Simulation summary

- TiAuZnSb (Cm): r²SCAN+rVV10 (remark: the magnetic order is undecided) highest magnetic moment on any atom 0.25 Bohr magnetons, magnetization 0.00 T, unsigned degree of spin polarisation at EF 0.00 %, min(E_non-FM) − EFM -0.2 meV per magnetic atom
- MnFe2Pd (P4mm): r2SCAN (remark: the magnetic order is undecided) highest magnetic moment on any atom 4.13 Bohr magnetons, magnetization 0.00 T, unsigned degree of spin polarisation at EF 0.00 %, min(E_non-FM) − EFM -1 meV per magnetic atom
- NiAs2S4 (Pbam): r²SCAN+rVV10 highest magnetic moment on any atom 1.33 Bohr magnetons, magnetization 0.00 T, min(E_non-FM) − EFM -59 meV per magnetic atom
- Sr2GaRuO6 (I4/m): r2SCAN highest magnetic moment on any atom 1.53 Bohr magnetons, magnetization 0.00 T, min(E_non-FM) − EFM -50 meV per magnetic atom
- ZrMo2O7 (P21/c): r²SCAN+rVV10 (remark: the magnetic order is undecided) highest magnetic moment on any atom 1.00 Bohr magnetons, magnetization 0.20 T, unsigned degree of spin polarisation at EF 100 %, min(E_non-FM) − EFM 1 meV per magnetic atom
- CuNi4Se5 (R3m): r²SCAN+rVV10 highest magnetic moment on any atom 1.09 Bohr magnetons, magnetization 0.01 T, unsigned degree of spin polarisation at EF 6 %
- BaSnRuO5 (Pmma): r2SCAN highest magnetic moment on any atom 0.90 Bohr magnetons, magnetization 0.00 T, min(E_non-FM) − EFM -156 meV per magnetic atom
- Cu2HgBeO5 (P2): r²SCAN+rVV10 (remark: the magnetic order is undecided) highest magnetic moment on any atom 0.07 Bohr magnetons, magnetization 0.01 T, unsigned degree of spin polarisation at EF 16 %, min(E_non-FM) − EFM 2 meV per magnetic atom
- CrZr2AsSe4 (P3m1): r²SCAN+rVV10 (remark: the magnetic order is undecided) highest magnetic moment on any atom 2.89 Bohr magnetons, magnetization 0.18 T, unsigned degree of spin polarisation at EF 16 %, min(E_non-FM) − EFM 0.0 meV per magnetic atom
- HfTiSe3 (R-3): r²SCAN+rVV10 highest magnetic moment on any atom 1.09 Bohr magnetons, magnetization 0.00 T, unsigned degree of spin polarisation at EF 0.00 %, min(E_non-FM) − EFM -71 meV per magnetic atom
- DyMn8Si (Cmcm): r2SCAN (remark: 4f moments left out) highest magnetic moment on any atom 3.84 Bohr magnetons, magnetization 0.00 T, unsigned degree of spin polarisation at EF 0.00 %
- Cs2CuO3 (Cmcm): r2SCAN highest magnetic moment on any atom 0.63 Bohr magnetons, magnetization 0.00 T, min(E_non-FM) − EFM -42 meV per magnetic atom